Compound & Symmetry & System & Theory & Calculated minimum direct band gap [eV] & experimental value \\
\hline
BaMg$_{2}$P$_{2}$ & P$\bar{3}$m1 & +2.25% equibiaxial strain in (0001) & WC & 1.764 & - \\
GeBiSbTe4 & - & sheet & HSE06 hybrid DFT & 0.818 & - \\
Na$_{4}$TeO$_{5}$ & P$\bar{1}$ & -3.6% equibiaxial strain in (100) & GGA-PBE & 2.259 & - \\
LaScS3 & Pnma & - & GGA-PBEsol & 1.579 & - \\
GeSi$_{2}$O$_{6}$ & C222 & -0.8% equibiaxial strain in (010) & HSE06@PBE & 6.420 & - \\
ZrCl$_{4}$ & P2/c & +2.4% equibiaxial strain in (010), other strain components zero & HSE06@PBE & 5.274 & - \\
Ba$_{3}$Bi$_{2}$O$_{6}$ & I4/mmm & - & DFT-LDA & 0.861 & - \\
MgO & P4$_{2}$/mnm & - & GW (G0W0@PBE) & 5.702 & MgO (Fm-3m): band gap 7.8 eV (direct) \\
ordered Hf$_{0.5}$Ti$_{0.5}$O$_{2}$ & P2$_{1}$2$_{1}$2 & +3% [100]/[010] shear strain & DFT-LDA & 2.694 & - \\
chalcopyrite BeSiN$_{2}$ & - & - & GGA-PBEsol & 3.418 & - \\
MoSeS & C2/m & +2% biaxial strain in the (100) plane & HSE06@PBE & 1.870 & - \\
CaAl2HfO6 & Imm2 & at 3 GPa & PW91 & 4.170 & - \\
Ga5PAs4 & I-4 & +1.5% biaxial strain in the (001) plane & GW (G0W0@PBE) & 0.944 & GaP0.2As0.8 (alloy, F-43m): band gap 1.67 eV (polycrystal, 1e+17 carriers per cm³, 300 K, direct, electroreflectance) \\
K2NiF4-type Ca$_{2}$GeO$_{4}$ & I4/mmm & pressurized to 15 GPa & HSE03 & 6.299 & - \\
ordered In0.25Sc0.25Al0.5N & P3m1 & on the lattice of InGaAl2N4 & DFT-LDA & 1.650 & - \\
Li2SnN2 & P-3m1 & - & AM05 & 2.319 & - \\